Computed values

Calculations on FePt₃Ni₁₂ (P4/mmm) with DFT-PBEsol yield a density of 12.25 g/cm^3, a mean nearest-neighbour (NN) spacing of 2.499 angstrom, a lattice parameter a of 3.575 angstrom, a c lattice constant of 14.27 angstrom and an average distance from the Pt site to its 12 nearest neighbors of 2.543 angstrom. Calculations on Pb₂SnTiO₆ (Fm-3m) (+1.5% biaxial strain in the (001) plane) with DFT-r2SCAN yield a density of 8.552 g/cm^3, a mean nearest-neighbour (NN) spacing of 2.149 angstrom, a shortest center-to-vertex distance in the O coordination polyhedron of 1.934 angstrom, a longest O bond length in the first coordination shell of 2.078 angstrom and a perpendicular strain ε⊥ along the (001) normal of -1.107 %. With DFT-r2SCAN, we obtain for HfGeW2Si2 (Amm2) a density of 12.09 g/cm^3, a mean nearest-neighbour (NN) spacing of 2.601 angstrom, a lattice parameter a of 3.559 angstrom, a lattice parameter b of 4.230 angstrom, a c lattice constant of 12.31 angstrom and an average distance from the Ge site to its 10 nearest neighbors of 2.808 angstrom. With DFT-PBEsol, we obtain for Pb₄GeSe₄Te (R3m) a density of 8.003 g/cm^3, a mean nearest-neighbour (NN) spacing of 2.969 angstrom, a lattice parameter a of 4.277 angstrom, a c lattice constant of 52.84 angstrom and an average distance from the Ge site to its 6 nearest neighbors of 2.916 angstrom. Calculations on Hf₆NiAs₂ (P-62m) with DFT-PBEsol yield a density of 12.91 g/cm^3, a mean nearest-neighbour (NN) spacing of 2.698 angstrom, a lattice parameter a of 7.355 angstrom, a c lattice constant of 3.512 angstrom and a Hf-site bond distance averaged over the first neighbor shell of 2.997 angstrom. With DFT-HSE06, we obtain for Y₂S₂Se (C2) a density of 3.913 g/cm^3, a mean nearest-neighbour (NN) spacing of 2.736 angstrom, a lattice parameter a of 6.745 angstrom, a lattice parameter b of 12.55 angstrom, a c lattice constant of 6.748 angstrom and a lattice parameter β (conventional cell) of 107.6 °. Calculations on Y3Li4Ge4 (Immm) with DFT-r2SCAN yield a density of 4.716 g/cm^3, a mean nearest-neighbour (NN) spacing of 2.683 angstrom, a lattice parameter a of 4.304 angstrom, a lattice parameter b of 6.694 angstrom, a c lattice constant of 14.30 angstrom and an average distance from the Li site to its 5 nearest neighbors of 2.586 angstrom. Calculations on AgInTeSe (P1) (P1 order with 58% unlike pairs) with DFT-HSE06 yield a density of 5.726 g/cm^3, a mean nearest-neighbour (NN) spacing of 2.677 angstrom, a lattice parameter a of 7.598 angstrom, a lattice parameter b of 7.667 angstrom and a c lattice constant of 8.984 angstrom. With DFT-r2SCAN, we obtain for NbSi (Amm2) a density of 6.305 g/cm^3, a mean nearest-neighbour (NN) spacing of 2.631 angstrom, a lattice parameter a of 3.898 angstrom, a lattice parameter b of 3.371 angstrom, a c lattice constant of 4.849 angstrom and a minimum Nb–neighbor distance d_min of 2.631 angstrom. Calculations on Zr₇Cr₆ (R-3m) with DFT-r2SCAN yield a density of 7.096 g/cm^3, a mean nearest-neighbour (NN) spacing of 2.668 angstrom, a lattice parameter a of 5.062 angstrom, a c lattice constant of 30.07 angstrom and a Zr-site bond distance averaged over the first neighbor shell of 3.052 angstrom. Calculations on Nb4MoSi3C8 (P3m1) with DFT-PBEsol yield a density of 5.421 g/cm^3, a mean nearest-neighbour (NN) spacing of 1.974 angstrom, a lattice parameter a of 3.202 angstrom, a c lattice constant of 22.35 angstrom and an average distance from the Nb site to its 4 nearest neighbors of 2.063 angstrom. Calculations on Ir₂RhTe₈ (P-1) with DFT-r2SCAN yield a density of 9.119 g/cm^3, a mean nearest-neighbour (NN) spacing of 2.672 angstrom, a lattice parameter a of 6.493 angstrom, a lattice parameter b of 6.493 angstrom, a c lattice constant of 6.516 angstrom and a Te-site bond distance averaged over the first neighbor shell of 2.742 angstrom. With DFT-r2SCAN, we obtain for Zr₂Ru₃CoSi₂Ge (Amm2) a density of 8.294 g/cm^3, a mean nearest-neighbour (NN) spacing of 2.483 angstrom, a lattice parameter a of 3.840 angstrom, a lattice parameter b of 10.58 angstrom, a c lattice constant of 6.637 angstrom and an average distance from the Co site to its 7 nearest neighbors of 2.608 angstrom. With DFT-r2SCAN, we obtain for BaSrHgPb (F-43m) a density of 7.350 g/cm^3, a mean nearest-neighbour (NN) spacing of 3.594 angstrom, a lattice parameter a of 8.300 angstrom and an average distance from the Pb site to its 8 nearest neighbors of 3.594 angstrom. Calculations on Sb3GaS4Te2 (Cm) with DFT-r2SCAN yield a density of 3.989 g/cm^3, a mean nearest-neighbour (NN) spacing of 2.472 angstrom, a lattice parameter a of 12.65 angstrom, a lattice parameter b of 3.736 angstrom, a c lattice constant of 15.41 angstrom and a lattice parameter β (conventional cell) of 110.7 °. Calculations on Cu₄Cd₂SiGeS₈ (Amm2) with DFT-r2SCAN yield a density of 4.466 g/cm^3, a mean nearest-neighbour (NN) spacing of 2.262 angstrom, a lattice parameter a of 7.747 angstrom, a lattice parameter b of 7.751 angstrom, a c lattice constant of 10.36 angstrom and an average distance from the Cd site to its 4 nearest neighbors of 2.549 angstrom.